| Formula | Symmetry | System | Method | S K-edge energy at the first inflection point (full core hole) [eV] | Full-core-hole first-peak position in S 1s XAS [eV] | σ_abs at the first S K-edge XAS peak (FCH) [Mb] | S K-edge XAS energy at maximum intensity, E_max (FCH) [eV] |
|---|---|---|---|---|---|---|---|
| Na2SO3 | P-3 | element: S, hole: whole | r2SCAN, with a whole hole | 2477.5 | 2478.0 | 0.729 | 2478.0 |